Within BEEF-vdW on rescaled rev-vdW-DF2 geometries, subsurface interstitial F under the Ir(100) surface (1.7 F atoms/nm², most stable site 2.15 to 4.3 Å deep) (remark: the same calculation in rev-vdW-DF2 missed its lab check on pure metals; the real surface reconstructs, unlike this one) is found to have an absorption energy of fluorine with respect to gaseous HF minus half a molecule of H₂ (negative values are exothermic) of 6.49 eV and a relative energy (on-surface fluorine taken as zero) of 6.47 eV. Within rev-vdW-DF2, γ-TiAl(110), Al termination, with B in a subsurface interstitial site (indices of the four-atom cell, 1.5 B atoms/nm², most stable site up to 2.15 Å deep) (remark: this method missed its lab check on pure metals) is found to have an energy of absorption per B atom from BH₃ gas with release of 3/2 H₂ gas (negative if exothermic) of -1.07 eV and a relative energy (on-surface boron taken as zero) of -0.70 eV. Within RPBE on rescaled rev-vdW-DF2 geometries, subsurface C interstitial in TiN(100) (C coverage of 1.4 atoms/nm², most favorable site 2.15 to 4.3 Å beneath the surface) (remark: the same calculation in rev-vdW-DF2 missed its lab check on pure metals; a host atom moved far off its site) is found to have an E_abs (C reference: CH₄(g) − 2 H₂(g), exothermic if < 0) of 6.09 eV. subsurface P interstitial in Ti(0001) (P coverage of 1.9 atoms/nm², most favorable site 2.15 to 4.3 Å beneath the surface) was studied in r2SCAN+rVV10 on rescaled rev-vdW-DF2 geometries (remark: the same calculation in rev-vdW-DF2 missed its lab check on pure metals; magnetic, but relaxed without spin; a whole plane shifted sideways, so it may depend on the slab's size), where its energy of absorption per P atom from PH₃ gas with release of 3/2 H₂ gas (negative if exothermic) equals -1.82 eV and its relative energy (on-surface phosphorus taken as zero) equals 0.71 eV. Within BEEF-vdW on rescaled rev-vdW-DF2 geometries, subsurface Cl interstitial at the Si-terminated TaSi₂(10-12) surface (Cl coverage of 1.0 atoms/nm², most favorable site 2.15 to 4.3 Å beneath the surface) (remark: the same calculation in rev-vdW-DF2 missed its lab check on pure metals; metastable, as a structure with a displaced host atom lies over 1 eV lower) is found to have an absorption energy of chlorine with respect to gaseous HCl minus half a molecule of H₂ (negative values are exothermic) of 7.27 eV. subsurface interstitial B under the Mo(100) surface (1.3 B atoms/nm², most stable site 2.15 to 4.3 Å deep) was studied in r2SCAN+rVV10 on rescaled rev-vdW-DF2 geometries (remark: the same calculation in rev-vdW-DF2 missed its lab check on pure metals), where its energy of absorption per B atom from BH₃ gas with release of 3/2 H₂ gas (negative if exothermic) equals 0.37 eV and its relative energy (on-surface boron taken as zero) equals 2.68 eV. Within r2SCAN+rVV10 on rescaled rev-vdW-DF2 geometries, subsurface F interstitial in Cu(100) (F coverage of 1.7 atoms/nm², most favorable site 2.15 to 4.3 Å beneath the surface) (remark: the same calculation in rev-vdW-DF2 missed its lab check on pure metals) is found to have an absorption energy of fluorine with respect to gaseous HF minus half a molecule of H₂ (negative values are exothermic) of 2.75 eV.